Calculations on an O atom (neighbours Ga at 1.84 Å (which has 4 O), Ga at 1.97 Å (5 O), In at 2.28 Å (5 O), In at 2.45 Å (6 O); 2.19 Å from the defect) at an O vacancy (charge +1; the missing O was bonded to 1 In, 1 Ga and 1 Zn; nearest metals In at 1.9 Å, Zn at 2.1 Å, Ga at 2.3 Å, In at 3.0 Å and In at 3.4 Å) in a-InGaZnO$_4$ with LAK on r²SCAN geometries (remark: a learned potential made the glass; it may ionize in a larger cell; this form is never the stable one in HSE06) yield a site-projected s spin magnetisation (PAW sphere) of 0.012 electrons and an α minus β p-electron population in the atom's PAW sphere of 0.070 electrons.